Computed values

A (100)-oriented surface of Sn8Hg [Pmm2, No. 25] was studied in r2SCAN+rVV10, where its surface formation energy equals 0.54 J/m^2.
Within r2SCAN+rVV10, a (10-14)-oriented surface of MgB2N2 [R-3m, No. 166] is found to have a surface formation energy of 0.72 J/m^2.
Within r2SCAN, a (221)-oriented surface of L12 AlCu3 is found to have a surface formation energy of 1.67 J/m^2.
A (112)-oriented surface of CsI2Cl5 [P-1, No. 2] was studied in r2SCAN+rVV10, where its surface formation energy equals 0.17 J/m^2.
Within r2SCAN, a (2-10)-oriented surface of TaBiO4 [P-1, No. 2] is found to have a surface formation energy of 0.81 J/m^2.
Within r2SCAN, a (11-22)-oriented surface of Al3AsS6 [P6_3, No. 173] (remark: may be polar) is found to have a surface formation energy of 0.44 J/m^2.
A (10-1)-oriented surface of Ti3Zn2O8 [P-1, No. 2] was studied in r2SCAN, where its surface formation energy equals 0.72 J/m^2.
The (0001) surface of Sc2In2Te3Se [R3m] was studied in r2SCAN, where its surface formation energy equals 0.13 J/m^2.
A (10-11)-oriented surface of Be3Ta [R-3m, No. 166] was studied in r2SCAN, where its surface formation energy equals 2.99 J/m^2.
Within r2SCAN, a (0001)-oriented surface of Al4Mg3ScB16 [P6/mmm, No. 191] is found to have a surface formation energy of 2.08 J/m^2.
A (110)-oriented surface of PtYSi3 [I4mm, No. 107] was studied in r2SCAN, where its surface formation energy equals 1.12 J/m^2.
Within r2SCAN, a (102)-oriented surface of N-melilite (Y2Si3O3N4) is found to have a surface formation energy of 1.83 J/m^2.
A (102)-oriented surface of SnCdAsP [I2_12_12_1, No. 24] was studied in r2SCAN+rVV10, where its surface formation energy equals 0.76 J/m^2.
Within r2SCAN+rVV10, a (013)-oriented surface of BeCs2GeTe4 [Fddd, No. 70] is found to have a surface formation energy of 0.21 J/m^2.
Within r2SCAN, a (103)-oriented surface of TaTi2Sc7N10 [P-1, No. 2] is found to have a surface formation energy of 1.44 J/m^2.
A (001)-oriented surface of TlPO3 [P-42_1c, No. 114] was studied in r2SCAN, where its surface formation energy equals 0.08 J/m^2.